IrMo2RuSi8 in No. 65 was studied in PET-OMAD-S (machine-learned potential) (remark: doubtful: the cell and its end members may not have kept one structure), where its mixing enthalpy with respect to Cmmm RuMo3Si8 and Cmmm RuIr3Si8 equals 36.73 meV/atom.